Computed values

Compound	Symmetry	Functional	Mean distance from the Ge site to its 7 nearest neighbours [Å]
SrGe₂Br₅Cl	Cm	DFT-r2SCAN	2.997